Simulation summary

Task: estimate the r²SCAN with semicore states result for an O atom (bonded to 1 In, 1 Ga and 1 Zn at 1.83 to 2.06 Å) in low-density amorphous InGaZnO₄ (5.53 g/cm³) (pristine, quenched model 3) (remark: such values missed their lab check; a learned potential made the glass).
Answer: ¹⁷O C_Q 5.46 MHz